Computed values

bare Ru(0001), reaction [C2H5S]* + HfCl4 → Cl* + [C2H5S]HfCl3 at a full inhibitor layer of ethanethiol (bound by EtSH → C2H5S* + ½ H2; 6.3 per nm²), less one molecule per cell,, 1.57 nm² cell | r2SCAN+rVV10 (remark: not checked against measurements) | reaction energy (from the separated reactants to the separated products): 1.35 eV
formation of C* and OH* from CH* and O* on the Rh(111) facet | RPBE//rev-vdW-DF2 (remark: not checked against measurements) | reaction energy (each species adsorbed separately): 0.67 eV
surface reaction AlH2(acac)(ads) → AlH2(ads) + acac(ads) on Al/Rh-terminated RhAl(110), acac: acetylacetonate | rev-vdW-DF2 (remark: this method puts whole depositions too far uphill) | reaction energy (each species adsorbed separately): 1.49 eV
clean W(110), reaction [S]* + Hf(OtBu)4 → OtBu* + [S]Hf(OtBu)3* (Hf(OtBu)4 = tetrakis(tert-butoxo)hafnium) at a full inhibitor layer of butanethiol (bound by BuSH → C4H9* + S* + ½ H2; 2.7 per nm²), less one molecule per cell,, supercell area of 1.48 nm² | optB88-vdW//r2SCAN+rVV10 (remark: not checked against measurements; the separated products may be too high) | reaction energy (from the separated reactants to the separated products): 3.14 eV
formation of 2 OH* from H2O* and O* on the Ni/Si-terminated (111) facet of NiSi | r2SCAN+rVV10//rev-vdW-DF2 (remark: not checked against measurements) | reaction energy (each species adsorbed separately): -0.93 eV
the reaction NH3* + Cl* → NH2* + HCl* on Co/Si-terminated CoSi(100) | optB88-vdW//rev-vdW-DF2 (remark: not checked against measurements) | reaction energy (each species adsorbed separately): 1.00 eV
hydroxylated α-Al2O3(0001), with 15.3 bridging OH per nm², reaction O-H* + HfCl4 → O-HfCl3* + HCl (first ligand exchange), 1.37 nm² cell | RPBE//r2SCAN+rVV10 (remark: not checked against measurements; other bonds change too) | reaction energy (from the separated reactants to the separated products): -0.48 eV | reaction energy (from the separated reactants to the adsorbed products, before desorption): -0.64 eV | desorption energy of the gaseous product: 0.16 eV
surface step CH3C(CH2)CH3* + O* → CH3C(CH2)CH2* + OH* on the (110) face of molybdenum | optB88-vdW//rev-vdW-DF2 (remark: not checked against measurements) | reaction energy (each species adsorbed separately): 0.32 eV
CCHCHCC(C)O* → CCHCHC* + CCO* on Ir(111) | r2SCAN+rVV10//rev-vdW-DF2 (remark: not checked against measurements) | reaction energy (each species adsorbed separately): -0.70 eV
SiClCH3* → SiCH3* + Cl* on the Si-terminated tetragonal WSi2(112) surface | rev-vdW-DF2 (remark: not checked against measurements) | reaction energy (each species adsorbed separately): -0.27 eV
amorphous SiO2 with 4.1×10¹⁴ OH/cm², reaction O-[C6H15Si]* + HfCp(NMe2)3 → O-Hf(C5H5)(NMe2)2* + [C6H15Si]NMe2 (HfCp(NMe2)3 = (cyclopentadienyl)tris(dimethylamido)hafnium) at a full inhibitor layer of butyl(dimethylamino)dimethylsilane (bound by SiMe2(nBu)(NMe2) + H* → SiC6H15* + C2H7N; 2.1 per nm²), less one molecule per cell,, supercell area of 1.45 nm² | ωB97M-V//r2SCAN+rVV10 (remark: not checked against measurements; one patch of a glass that a learned potential made; the slab has a lower form) | reaction energy (from the separated reactants to the adsorbed products): -0.33 eV
pristine (100) surface of TiN, reaction pyrrole → NC4H4* + H* (by N-H scission, with the H going to the surface's N), supercell area of 1.16 nm² | optB88-vdW//r2SCAN+rVV10 (remark: not checked against measurements) | reaction energy (from the separated reactants to the adsorbed products): -0.45 eV
otherwise bare Ge(001)-2×1 with one Sb atom paired with the first atom in its dimer, reaction H* + H* → H2(g) (recombinative desorption) at neighbouring atoms of two dimers in one row (Ge-H and Ge-H), surface supercell of 2.56 nm² | RPBE//r2SCAN+rVV10 (remark: not checked against measurements) | reaction energy (to the separated products): 0.76 eV | reaction energy (to the adsorbed products, before desorption): 0.78 eV | desorption energy of the gaseous product: -0.02 eV
the reaction CC(O)CC(CF2)O* → CCCC(CF2)O* + O* on Al-terminated θ-CuAl2(001) | r2SCAN+rVV10//rev-vdW-DF2 (remark: not checked against measurements; the surface itself rearranges) | reaction energy (each species adsorbed separately): -1.52 eV
amorphous TiO2 with 4.1×10¹⁴ OH/cm², reaction [C6H6N]* + HfCl4 → Cl* + [C6H6N]HfCl3 at a full inhibitor layer of aniline (bound by aniline + OH* → C6H6N* + H2O; 2.7 per nm²), less one molecule per cell,, supercell area of 1.46 nm² | HSE06-D3(BJ)//r2SCAN+rVV10 (remark: not checked against measurements; in the adsorbed product the ligand only bridges to the surface; one patch of a glass that a learned potential made) | reaction energy (from the separated reactants to the adsorbed products): -1.56 eV
stepped 4H-SiC(0001) surface with bilayer steps, H-terminated except at the reaction site, reaction F* + H* → HF(g) (recombinative desorption) at an atom of a step's edge and a top atom bonded to it (C-F and Si-H), surface supercell of 2.62 nm² | HSE06-D3(BJ)//r2SCAN+rVV10 (remark: not checked against measurements) | reaction energy (to the separated products): 1.33 eV | reaction energy (to the adsorbed products, before desorption): 0.73 eV | desorption energy of the gaseous product: 0.60 eV
a-Si3N4 with 4.3 NH2/nm² and 4.3 NH/nm², reaction Ru(chd)(CO)3 → RuC9H8O3(NH2)* (in which the surface's Si-N bond parts, with what it took from the surface in brackets; Ru(chd)(CO)3 = tricarbonyl(1,3-cyclohexadiene)ruthenium) at a full inhibitor layer of acetylacetone (enol) (bound by Hacac + NH2* → C5H7O2* + NH3; 3.4 per nm²), less one molecule per cell,, supercell area of 1.16 nm² | HSE06-D3(BJ)//r2SCAN+rVV10 (remark: not checked against measurements; its edge-sharing tetrahedra may be unusually reactive; one patch of a glass that a learned potential made; the slab has a lower form) | reaction energy (from the separated reactants to the adsorbed products): 0.45 eV
surface step CH2NCH2* + O* → CH2NCH* + OH* on the (111) face of copper | optB88-vdW//rev-vdW-DF2 (remark: not checked against measurements) | reaction energy (each species adsorbed separately): 0.08 eV
the reaction SiCl2OC(CH3)(CHC(CH3)(O))* → SiClOC(CH3)(CHC(CH3)(O))* + Cl* on Si-terminated CoSi2(111) | optB88-vdW//rev-vdW-DF2 (remark: not checked against measurements) | reaction energy (each species adsorbed separately): 0.11 eV
surface reaction SiH3SiH2SiH2_ads → SiH2SiH2_ads + SiH3_ads on tetragonal MoSi2(112), Si termination | RPBE//rev-vdW-DF2 (remark: not checked against measurements) | reaction energy (each species adsorbed separately): -0.90 eV
2×1-reconstructed Si0.5Ge0.5(100) surface, one Cl per dimer atom, etch step (*Ge)(*GeCl)(*Si)SiCl → the surface without it + SiCl2(g) (SiCl2 leaving, with its neighbour's Cl), cell area 1.22 nm² | RPBE//r2SCAN+rVV10 (remark: not checked against measurements; one random arrangement of the alloy) | reaction energy (to the separated products, at the best site found): 2.78 eV
CH3Br* → CH3* + Br* on the Si-terminated NbSi2(10-12) surface | RPBE//rev-vdW-DF2 (remark: not checked against measurements) | reaction energy (each species adsorbed separately): -1.70 eV
Si(100)-(2×1):H with one H per dimer atom, reaction [C4H10O3P]* + Ru(tmm)(CO)3 → [C4H10O3P]Ru(tmm)(CO)2* + CO (Ru(tmm)(CO)3 = tricarbonyl(trimethylenemethane)ruthenium) at a full inhibitor layer of butylphosphonic acid (bound by BuPO3H2 + H* → PC4H10O3* + H2; 5.1 per nm²), less one molecule per cell,, supercell area of 1.18 nm² | optB88-vdW//r2SCAN+rVV10 (remark: not checked against measurements) | reaction energy (from the separated reactants to the adsorbed products): 1.51 eV | reaction energy (from the separated reactants to the separated products): 1.25 eV
surface reaction AlF(ads) + H(ads) → Al(ads) + HF(ads) on Al-terminated Al3Ti(110) | rev-vdW-DF2 (remark: this method puts whole depositions too far uphill) | reaction energy (each species adsorbed separately): 1.72 eV